{"compound": "AuCuGa2O4", "space_group": "P-6m2", "method": "HSE06 hybrid DFT", "θ_D from the mean sound velocity [K]": 405.4}
{"compound": "rhombohedral Li7TaO6", "space_group": "R3", "system": "+1.2% axial strain in the [0001] direction", "method": "r2SCAN+D3(BJ)-ATM", "mean electronic dielectric constant ε_∞": 3.236, "orientationally averaged refractive index in the long-wavelength limit": 1.799, "linear birefringence (e-ray index minus o-ray index)": 0.048}
{"compound": "orthorhombic CoGe2", "space_group": "Cmce", "system": "biaxially strained by +1.5% in the (001) plane, cell otherwise fixed", "method": "r2SCAN+SOC", "density of electronic states g(E) within roughly 0.4 eV on either side of the Fermi level [states/eV per atom]": 0.423}
{"compound": "tetragonal Ag2InGaSe4", "space_group": "I-42m", "method": "PET-OMat-S (machine-learned potential)", "average volume per atom [Å³ per atom]": 27.3}
{"compound": "SiSSe", "space_group": "I212121", "method": "r2SCAN meta-GGA", "lowest ω_opt(Γ) (< 0 if imaginary) [cm^-1]": 72.85, "directionally averaged lattice thermal conductivity κ_L at room temperature [W m⁻¹ K⁻¹]": 7.914, "orientation-averaged phonon thermal conductivity at room temperature for isotopically pure material [W m⁻¹ K⁻¹]": 8.222}
{"compound": "monoclinic Sr3Al2As4", "space_group": "C2/c", "method": "DFT (PBEsol)", "remark": "without LO-TO splitting", "top zone-centre optical mode [cm^-1]": 344}
{"compound": "Sr2FeO2F2", "space_group": "I4/mmm", "method": "HSE06 hybrid DFT", "average volume per atom [Å³ per atom]": 14.9}
{"compound": "Sc6Ir3Ni2Pd", "space_group": "Cmmm", "method": "r2SCAN meta-GGA", "theoretical density [g cm⁻³]": 8.979, "nearest-neighbor distance averaged over all atoms [angstrom]": 2.748, "a [angstrom]": 4.508, "b-axis length [angstrom]": 13.52, "c [angstrom]": 6.497, "mean interatomic distance between palladium and its 14 nearest neighbouring atoms [angstrom]": 2.972}